Simulation summary

MgCd3SeSTe2 (Cm) by LDA (remark: doubtful: it includes the strain energy of another functional's geometry) => ΔE_mix vs. Cm MgCd3S2Te2 and Cm MgCd3Se2Te2 -1.385 meV/atom
In3PAs2 (Imm2), (100) surface, 8.5 Å film by PBEsol => E_vac − E_CBM 4.0 eV
Ge3Si3N8 (#143), Sn substitutional on Ge (site 1 of 2), 1 in 6 by MACE-MPA-0 (machine-learned potential) => energy of substitution 1.1 eV
YScAs (P4/nmm), (100) surface, 4.1 Å film by MS-PBEl (remark: doubtful: it includes the strain energy of another functional's geometry) => surface energy per unit area 1.1 J/m²
PbN3Br (Pnma), (010) surface, 8.4 Å film by r²SCAN+rVV10 => ionization potential (IP) 6.3 eV
Hf3Ru2Pd, (101) slab, about 12 Å thick ({310} on the underlying cubic axes), with Fe for the outermost Ru by PBEsol => magnetic moment 0.0 μ_B/atom
SrCo4Ge6, (001) slab, about 8 Å thick (on the ordered crystal's own axes), with Pb for the outermost Ge by PBEsol => vacuum work function 4.3 eV
PbO2 (Pnnm), (001) surface, 8.5 Å film by HSE06 => calculated E_g^dir 1.029 eV